First-principles data

We ran DFT (r2SCAN) on SrZn2N2 (P2/m) (-1.6% uniaxial strain along [100]) and found that its electronic DOS in a window of about ±0.2 eV centered on the Fermi energy is 0.168 states/eV per atom, its strain energy E_s is 1.256 meV/atom and its tension-positive uniaxial stress is -1.617 GPa.